Crystal & System & Theory & net spin magnetization summed over all Mg sites [electrons] & net spin magnetization summed over all Mn sites [electrons] & net spin magnetization summed over all O sites [electrons] \\
\hline
rock-salt magnesium oxide & substitutional manganese on the magnesium site, q = +1, S = 2, ~D4h symmetry & hybrid DFT (HSE06) & 0.01 & 3.77 & 0.22 \\